Simulation summary

DFT (PBEsol) gives Mg substituting for Ge (Mg_{Ge}) in A15 Mo₃Ge (space group Pm-3n) (1 in 8) a near-Fermi-level density of states (DOS, window half-width ≈ 0.4 eV) of 0.499 states/eV per atom.
HSE03 predicts that hexagonal Sc₈Te (10-10) (space group P-62m) (14.5 Å film) (remark: doubtful: the differences between the cells may be largely numerical noise or rounding) has a work function of 3.40 eV.
DFT (r2SCAN) gives a neutral Ga-on-In antisite defect (Ga_{In}) (site 1 of 2) in triclinic In₂Ga₂Al₃Sb₇ (space group P1) (28-atom cell) a mean outward displacement of first-shell atoms from the defect site of -0.131 Å and a maximum displacement of a host atom from its unrelaxed position of 0.146 Å.
DFT (r2SCAN) predicts that C substituting for N (C_{N}) (next to 6 Ta) in trigonal Ta₃MoN₂ (space group P3m1) (1 in 8) has a near-Fermi-level density of states (DOS, window half-width ≈ 0.4 eV) of 0.482 states/eV per atom.
DFT (r2SCAN) predicts that rhombohedral NbMo₆ (10-10) (space group R-3) (10.2 Å film) has a work function of 4.27 eV.
DFT (r2SCAN) gives the (0001) surface of Ta5Mo2 (space group R-3m) (6.5 Å film) a specific surface energy of 3.58 J/m².
DFT (PBEsol) gives a neutral Rh vacancy (V_{Rh}) in orthorhombic Mg₃RhAg (space group Cmcm) (30-atom cell, from the pure elements) a ΔEf of 1.15 eV.
GAM predicts that NiPSe3 (space group C2/m) (remark: not the ground state) has a net magnetization of 0.35 μ_B/atom.
hybrid DFT (HSE06) gives orthorhombic Ir₃Rh₃Ti₂ (space group Pmmm) a calculated energy gap of 0.00 eV.
DFT (LDA) predicts that tetragonal CoPtCu₂ (110) (space group P4mm) (7.5 Å film) has a work function of 5.30 eV.
hybrid DFT (HSE06) gives orthorhombic Co₆Ga₅Al (010) (space group Cmmm) (18.1 Å film) a work function of 4.79 eV.
revTPSS gives a neutral Zr vacancy (V_{Zr}) in rhombohedral ZrTi₃C₃N (space group R3m) (32-atom cell) a near-Fermi-level density of states (DOS, window half-width ≈ 0.4 eV) of 0.215 states/eV per atom.